r²SCAN with HSE06 band edges run on O-terminated diamond(100) contacted by silver (remark: this method failed its lab check) finished: electron barrier height = 2.34 eV, hole barrier height = 2.96 eV
r²SCAN with HSE06 band edges run on NbB on 4H-SiC(000-1) (remark: this method failed its lab check) finished: electron barrier height = 1.49 eV, hole barrier height = 1.65 eV
r²SCAN with HSE06 band edges run on LaZn4 on AlGaN2(000-1) (remark: this method failed its lab check) finished: electron barrier height = 2.16 eV, hole barrier height = 2.02 eV
r²SCAN+rVV10 with HSE06 band edges run on V₃Sb(100)/cesium oxide (0001) (remark: this method failed a lab check: a barrier's change between two metals on one substrate) finished: electron barrier height = 1.69 eV, hole barrier height = 0.58 eV